PH3 on H-covered Ru(0001) (θ_H = 1 ML, fcc hollows), coverage 0.99 per nm², intact
functional: vdW-DF2
closest bonding distance of adsorbate P to surface Ru: 2.38 Å